Simulation summary

GGA-PBEsol predicts that PtCu [P63/mmc] has a volume per atom of 13.4 Å³ per atom.
LDA predicts that FeCr<sub>2</sub>S<sub>4</sub> [C2/m] (-0.8% biaxial strain in the (001) plane) has an electronic density of states near the Fermi level (within about 0.2 eV) of 0.720 states/eV per atom.
CHGNet 0.3.0 (machine-learned potential) predicts that V<sub>2</sub>Ni<sub>2</sub>PtPd [Pmm2] (-1.5% biaxial strain in the (100) plane, other dimensions held) (remark: without LO-TO splitting) has a highest optical phonon frequency at Γ of 239 cm-1.
GGA-PBEsol gives ZnCo<sub>3</sub>Al<sub>2</sub> [P4/mmm] a bulk modulus K of 192 GPa.
MS1 predicts that Na<sub>2</sub>HfSO<sub>6</sub> [R-3] has a volume per atom of 10.0 Å³ per atom.
r²SCAN predicts that CuYGe [P6<sub>3</sub>mc] (remark: doubtful) has a volume per atom of 19.1 Å³ per atom.
GFN1-xTB (tight binding) predicts that In5As4Sb [I-4] (+1.2% shear strain between [001] and [110]) has a lowest zone-center optical phonon frequency (negative if imaginary) of 23.74 cm-1.
vdW-DF-cx predicts that TiSn3S6Te2 [P3m1] has an electronic density of states near the Fermi level (within about 0.4 eV) of 0.315 states/eV per atom.
PET-OMat-S (machine-learned potential) predicts that Hg<sub>5</sub>Zn<sub>2</sub>Se<sub>7</sub> [I-4m2] has a bulk modulus K of 44 GPa.
r²SCAN predicts that Ti<sub>2</sub>PdAu<sub>3</sub> [P4mm] has an E<sub>f</sub> of -0.56 eV/atom.
GGA-PBEsol gives SrMg5Bi4 [P-3m1] a bulk modulus K of 38 GPa.
HSE predicts that Nb<sub>2</sub>RuAg [P4/mmm] has a volume per atom of 16.1 Å³ per atom.
GGA-PBEsol predicts that KCd2InTe4 [I-42m] has a m<sub>e</sub>* of 0.10 m0.
vdW-DF-cx predicts that Al<sub>4</sub>NAs<sub>3</sub> [Amm2] (+3% biaxial strain in the (010) plane) has a calculated bandgap energy of 0.00 eV.
LDA predicts that In<sub>2</sub>SbBi [I-42d] has an E<sub>f</sub> of -0.03 eV/atom.
Stillinger-Weber (force field) gives Hg<sub>2</sub>Cd<sub>3</sub>S<sub>4</sub>Se [R3m] a lowest zone-center optical phonon frequency (negative if imaginary) of 38.47 cm-1.
SevenNet-0 (machine-learned potential) gives Mg2Sc6BO [Fm-3m] a bulk modulus K of 89 GPa.
GGA-PBEsol predicts that Mg<sub>2</sub>Cu<sub>3</sub>In [Cmmm] has a volume per atom of 15.3 Å³ per atom.
GGA-PBEsol gives HfSn3O8 [P2] an ε<sub>s</sub> of 15.0.
GGA-PBEsol gives AgCo<sub>4</sub>Sn [F-43m] a bulk modulus K of 166 GPa.
rVV10 gives TiSSe [P-3m1] a lowest zone-center optical phonon frequency (negative if imaginary) of 30.21 cm-1.
LDA gives CrRh<sub>3</sub> [P6<sub>3</sub>/mmc] an electronic density of states near the Fermi level (within about 0.2 eV) of 1.097 states/eV per atom, a spin polarization near E<sub>F</sub> of 13.85 % and a largest local magnetic moment (spin contribution) of 0.357 μ_B.
GGA-PBEsol gives Rb<sub>2</sub>Cs<sub>2</sub>OBr<sub>2</sub> [I4/mmm] a single-crystal elastic constant C33 of 31.11 GPa, a single-crystal elastic constant C44 of 4.16 GPa, a ν<sub>H</sub> of 0.317, a polycrystalline longitudinal sound velocity of 2.426 km s⁻¹, a S-wave velocity of the polycrystalline material of 1.257 km s⁻¹ and a Debye temperature Θ<sub>D</sub> from the average sound velocity of 122.7 K.
MACE-MPA-0 (machine-learned potential) predicts that BaNa<sub>2</sub>HfSe<sub>3</sub>S [Cm] has a volume per atom of 28.4 Å³ per atom.
HSE06+D3(BJ) gives CaThI<sub>4</sub>Br<sub>2</sub> [C2] a calculated bandgap energy of 3.68 eV.
r²SCAN gives MgGa<sub>2</sub>S<sub>2</sub>Te<sub>2</sub> [C2] (remark: without LO-TO splitting) a highest optical phonon frequency at Γ of 326 cm-1.
HSE predicts that Ti<sub>3</sub>AsN [P6<sub>3</sub>/mmc] (remark: doubtful: it includes the strain energy of another functional's geometry) has an E<sub>f</sub> of -0.96 eV/atom.
HSE gives CdZn<sub>3</sub>S<sub>3</sub>Te [P3m1] (at 1 GPa) a lattice parameter along the a axis of 4.022 angstrom, a c-axis length of 13.22 angstrom, a crystal density of 4.774 g cm⁻³, an average nearest-neighbour interatomic distance of 2.404 angstrom, a shortest bond length from S to its first coordination sphere of 2.319 angstrom and a longest center-to-vertex distance in the S coordination polyhedron of 2.534 angstrom.
HSE gives Zn2STe [P-4m2] a calculated lowest direct band-gap energy E<sub>dir</sub> of 1.933 eV.
r2SCAN-L gives CaZnGe [P4/nmm] an E<sub>f</sub> of -0.54 eV/atom.
GGA-PBEsol predicts that Na2CaO2 [P-3m1] has a directionally averaged long-wavelength refractive index of 1.850 and a birefringence Δn (n<sub>e</sub> − n<sub>o</sub>) of 0.005.
PET-OMat-S+D3(BJ) (machine-learned potential) predicts that LiTiRuSb [F-43m] has a lowest zone-center optical phonon frequency (negative if imaginary) of 205.9 cm-1.